Computed values

AMSET without the carriers' screening of phonons (r²SCAN's bands fitted to HSE06's, with spin-orbit coupling) gives CdAg2GeS4 [Pna2_1] an AMSET hole drift mobility at T = 600 K of 3 cm² V⁻¹ s⁻¹, a (S²σ)_max for hole doping (AMSET, T = 600 K) of 4.3 μW/(cm K²), a S (AMSET, p = 10¹⁹ cm⁻³, T = 600 K) of 487 uV/K, a maximum p-type thermoelectric figure of merit at 600 K (assumed κL) of 0.23, a μh (AMSET, 600 K, second-best axis) of 3 cm² V⁻¹ s⁻¹ and a polar optical phonon scattering rate of holes in the pure crystal at 600 K of 284.6 per ps.
DFT (r2SCAN) predicts that a (01-18) slab of Nb2TiC2 [R-3m] has a vacuum work function of 3.71 eV.
BSE on r²SCAN gives barium magnesium disilicate (Ba2MgSi2O7) [C2/c] a linear dichroism in O K-edge XAS of 1.41 Mb and a BSE core-exciton binding energy of the first O K-edge peak of 0.1 eV.
DFT (r2SCAN) gives CdTlLiSe3 [Cm] an optical dielectric constant calculated with r2SCAN of 7.09.
When CdAs2 (I4122) is measured, the formation enthalpy is -18 kJ/mol. optB86b-vdW predicts that CdAs2 [P63/mmc] has an E_f of 0.08 eV per atom.
Boltzmann equation in PET-OMat, on a structure that the potential relaxed and DFT didn't predicts that Mn3Rb2Te4 [Ibam] (temperature: 300) (remark: without scattering by spins) has an average lattice thermal conductivity at room temperature from the Boltzmann transport equation with a machine-learned potential of 0.50 W m-1 K-1, a κL along the highest-κL direction (BTE, MLIP, 300 K) of 0.64 W m-1 K-1, a smallest principal value of the MLIP-based BTE lattice thermal conductivity tensor at room temperature of 0.28 W m-1 K-1, a lattice thermal conductivity anisotropy ratio κ_max/κ_min at room temperature (BTE, machine-learned potential) of 2.29, a κL,avg (300 K, isotopically pure, BTE, MLIP) of 0.50 W m-1 K-1 and a MLIP lattice thermal conductivity in the a direction at room temperature from the phonon BTE of 0.64 W m-1 K-1.
DFT (r2SCAN) gives Ga5Co3Sc2 [Ibam] a bulk modulus B of 126 GPa.
DFT (r2SCAN) gives the (041) surface of MgZr8 [Cmcm] a surface energy of 1.72 J/m².
r²SCAN+rVV10 predicts that CaGeSe2 [P4/mmm] has a magnetic moment per atom of 0.00 μB/atom.
DFT (r2SCAN) predicts that MnLaPN [P4/nmm] has a bulk modulus B of 160 GPa.
DFT (r2SCAN) gives Ir8Mn [I4/mmm] a volume of 14.1 Å³/atom.
r²SCAN+rVV10 predicts that a (10-11) slab of μ-phase Ni7Ta6 has a surface energy of 3.15 J/m².
an optimally tuned hybrid (PBE-based, with a spin-orbit correction) predicts that Ba2OTe [P4/nmm] has a computed difference between the minimum direct gap and the fundamental gap with the optimally tuned hybrid functional of 0.00 eV.
r²SCAN, from the optical spectrum predicts that Ni2InO4 [Fd-3m] has a Drude plasma frequency of 1.72 eV.
DFT (r2SCAN) predicts that a (10-12) slab of Y5Ge3C [P6_3/mcm] has a surface energy of 1.03 J/m².
time-dependent r²SCAN gives MgCu2SiTe3S [Cm] a main EELS peak energy (TDDFT) of 16.2 eV.